Calculated properties

With r²SCAN with HSE06's shift, we obtain for Hf0.78Si0.22O2 glass (remark: a learned potential made the glass) a theoretical Tauc band gap of 5.68 eV and a refractive index n at λ = 633 nm of 1.944.
With r²SCAN with HSE06's shift, we obtain for Ti0.22Te0.78O2 glass (remark: a learned potential made the glass) a theoretical Tauc band gap of 3.42 eV and a refractive index n at λ = 633 nm of 2.253.
With r²SCAN with HSE06's shift, we obtain for Ta0.84Nb0.16O2.5 glass (remark: a learned potential made the glass) a theoretical Tauc band gap of 4.51 eV and a refractive index n at λ = 633 nm of 2.136.
Calculations on Al0.5Si0.5O1.07N0.46 glass with r²SCAN with HSE06's shift (remark: a learned potential made the glass) yield a theoretical Tauc band gap of 5.31 eV and a refractive index n at λ = 633 nm of 1.736.
Calculations on a-SiLaZrOxNy (Si:La:Zr = 58:28:14, O:N = 93:7) with r²SCAN with HSE06's shift (remark: a learned potential made the glass) yield a theoretical Tauc band gap of 5.20 eV and a refractive index n at λ = 633 nm of 1.815.
Calculations on Te53Ge21Sn15S11 glass with r²SCAN with HSE06's shift (remark: a learned potential made the glass; this method failed a lab check: Tauc gap, between like materials) yield a theoretical Tauc band gap of 0.418 eV.
Calculations on Si0.54B0.46O1.49N0.18 glass with r²SCAN with HSE06's shift (remark: a learned potential made the glass) yield a theoretical Tauc band gap of 5.75 eV and a refractive index n at λ = 633 nm of 1.502.
Calculations on amorphous Ta58Al26Y16 oxide with r²SCAN with HSE06's shift (remark: a learned potential made the glass) yield a theoretical Tauc band gap of 4.85 eV and a refractive index n at λ = 633 nm of 1.997.
Calculations on Se51As26Ag23 glass with r²SCAN with HSE06's shift (remark: a learned potential made the glass; this method failed a lab check: Tauc gap, between like materials) yield a theoretical Tauc band gap of 1.05 eV.
With r²SCAN with HSE06's shift, we obtain for Si0.95Al0.05O0.73N0.83 glass (remark: a learned potential made the glass) a theoretical Tauc band gap of 5.35 eV and a refractive index n at λ = 633 nm of 1.794.
With r²SCAN with HSE06's shift, we obtain for Ta2O5-doped Al2O3 glass (24 mol% Ta2O5) (remark: a learned potential made the glass) a theoretical Tauc band gap of 5.13 eV and a refractive index n at λ = 633 nm of 1.822.
Calculations on amorphous Sb30Ge17Te34Se19 with r²SCAN with HSE06's shift (remark: a learned potential made the glass; this method failed a lab check: Tauc gap, between like materials) yield a theoretical Tauc band gap of 0.688 eV.
Calculations on Hf0.93Al0.07O0.96N0.67 glass with r²SCAN with HSE06's shift (remark: a learned potential made the glass) yield a theoretical Tauc band gap of 3.44 eV and a refractive index n at λ = 633 nm of 2.375.
Calculations on amorphous Ti59Hf21Sr13Ta7 oxide with r²SCAN with HSE06's shift (remark: a learned potential made the glass) yield a theoretical Tauc band gap of 4.32 eV and a refractive index n at λ = 633 nm of 2.172.
With r²SCAN with HSE06's shift, we obtain for amorphous In12Ge11Te77 (remark: a learned potential made the glass; this method failed a lab check: Tauc gap, between like materials) a theoretical Tauc band gap of 0.638 eV.
Calculations on amorphous Hf61Ti21La18 oxide with r²SCAN with HSE06's shift (remark: a learned potential made the glass) yield a theoretical Tauc band gap of 4.60 eV and a refractive index n at λ = 633 nm of 2.125.